Simulation summary

| Formula | Symmetry | Theory | Surface energy per unit area [J/m^2] |
|---|---|---|---|
| (11-1)-oriented Rb8WMo8Sb6TeO48 surface | C2 | r2SCAN | 0.57 |
| (0001)-oriented ordered GeSe0.5S0.5 surface | R3m | r2SCAN+rVV10 | 0.15 |